- ordered Mg0.5Zn0.5Pt3 (space group Fm-3m): DFT-PBEsol (remark: without LO-TO splitting) highest-frequency Γ mode without LO–TO splitting 294 1/cm
- AcGaF6 (space group R-3m): PET-MAD-S 1.6+D3(BJ) (machine-learned potential) incompressibility 110 GPa
- Co4AsP3SeS3 (space group R3): DFT-HSE06 theoretical density 5.844 g/cm³, mean nearest-neighbour distance 2.219 Å, lattice parameter a 7.777 Å, c lattice constant 9.418 Å, average distance from P to its 4 nearest neighbors 2.249 Å, average distance from As to its 4 nearest neighbors 2.291 Å
- MgScRh4 (space group F-43m): r2SCAN+rVV10 density of electronic states g(E) within roughly 0.2 eV on either side of the Fermi level 0.708 states/eV per atom
- MoNi4 (space group I4/m), +3% biaxial strain in the (001) plane: DFT-PBEsol (remark: without LO-TO splitting) highest-frequency Γ mode without LO–TO splitting 255 1/cm
- BaYSe2F (space group P4/mmm): BEEF-vdW E_form -2.6 eV atom⁻¹
- Ga4C2SSe (space group I-4), at the lattice parameters of Al4C2SSe: vdW-DF3-opt2 computed energy gap 1.4 eV
- InScY4Sb6 (space group Cm): DFT-PBEsol lowest optical phonon frequency at Γ (imaginary shown as negative) 24.99 1/cm
- BaPdAs2 (space group Cmcm): SevenNet-l3i5 (machine-learned potential) (remark: without LO-TO splitting) highest-frequency Γ mode without LO–TO splitting 186 1/cm
- Mg2CdZnO4 (space group P-4m2), (001) in-plane biaxial strain of +3%: DFT-PBEsol computed smallest direct gap 1.361 eV
- TlCu2InCl6 (space group R-3): vdW-DF-cx computed energy gap 1.3 eV
- K2AgAs (space group Cmcm): DFT-PBEsol (remark: doubtful) orientationally averaged electronic relative permittivity εr,∞ 7.189, orientationally averaged refractive index in the long-wavelength limit 2.681
- W2AlNi (space group Pmm2): DFT-r2SCAN theoretical density 13.19 g/cm³, mean nearest-neighbour distance 2.599 Å, lattice parameter a 2.730 Å, b 4.387 Å, c lattice constant 4.766 Å, avg. NN distance at the Al site (12 neighbors) 2.721 Å
- Ta5Fe (space group P4/mmm), (100) in-plane biaxial strain of +2.4%: r2SCAN+rVV10 magnetic moment per atom 0.1 Bohr magnetons per atom
- AgAuCuNbTe4 (space group P222): DFT-r2SCAN theoretical density 6.724 g/cm³, mean nearest-neighbour distance 2.632 Å, lattice parameter a 6.053 Å, b 6.195 Å, c lattice constant 6.399 Å, avg. NN distance at the Nb site (10 neighbors) 2.941 Å
- MoAlSb (space group I4mm): PBEsol+DMFT largest persistent d-electron local moment in the paramagnet 0.053 μB, instantaneous d-shell moment (maximum over sites) 1.711 μB, quasi-particle mass in units of the bare band mass 1.082
- Cs2Cu2SSe (space group Amm2): HISS+SOC computed energy gap 3.0 eV
- HfV5 (space group Cmmm): PET-OMat-S (machine-learned potential) lowest optical phonon frequency at Γ (imaginary shown as negative) 85.62 1/cm
- Ca2AgSi (space group Fm-3m): PET-OMAD-S (machine-learned potential) volume 23 A^3/atom
- SnZn4Te2Se3 (space group Cm): rev-vdW-DF2 volume 28 A^3/atom
- Na2LiGaI4 (space group I4/mmm): PET-OMat-S (machine-learned potential) volume 34 A^3/atom
- Co3IrGeSi3 (space group R3): mBEEF computed energy gap 0.0 eV
- NiZrF6 (space group Fm-3m): PBE0-1/3 lowest optical phonon frequency at Γ (imaginary shown as negative) 19.78 1/cm
- ZrPdZn2 (space group Imm2): WC volume 16 A^3/atom